DFT results

Formula	Symmetry	Theory	Electronic density of states near the Fermi level (within about 0.4 eV) [states/eV per atom]
YZnSn	P63/mmc	r2SCAN+D3(BJ)-ATM+SOC	0.174